formula & system & theory & remark & ΔE$_a$,app (covered − clean), with gas-phase reference states [eV] \\
\hline
HI* → H* + I* on C$_6$H$_6$-precovered Mo(110) (1.7 C$_6$H$_6$/nm²) & 1.75 nm² cell & rev-vdW-DF2 & this method missed its lab check on clean surfaces' barriers; the clean surface was searched harder than the layer; the clean surface's cell may differ in width; the clean surface's value is doubtful & 0.01 \\
the reaction TiCpCl3* → Ti(cyclo[CCHCHCHCH])Cl3* + H* on Si-terminated C54-TiSi2(111) precovered with 17.6 Ti per nm² & 1.36 nm² cell & rev-vdW-DF2 & this method missed its lab check on clean surfaces' barriers; only an estimate, as no saddle converged; it binds differently on the clean surface; further bonds break past the saddle & -4.44 \\
reaction Ru(acac)3* + O* → Ru(CH3C(O)CHC(CH2)O)(acac)2* + OH* on Ru(10-15) precovered with 5.9 O per nm² & 1.69 nm² cell, acac: acetylacetonate & r2SCAN+rVV10//rev-vdW-DF2 & the same calculation in rev-vdW-DF2 missed its lab check on clean surfaces' barriers; the layer rearranges into a higher form than its reference, and a lower one may exist; the search may have missed a lower arrangement of the layer; the clean surface's cell may differ in width & 3.40 \\
TaBr$_5$* + Si* → TaBr$_4$* + SiBr* at the Si-terminated (10$\bar{1}$2) facet of TaSi$_2$ with 11.8 Si per nm² already preadsorbed & 1.53 nm² cell & r2SCAN+rVV10//rev-vdW-DF2 & the same calculation in rev-vdW-DF2 missed its lab check on clean surfaces' barriers; the clean surface was searched harder than the layer & 0.24 \\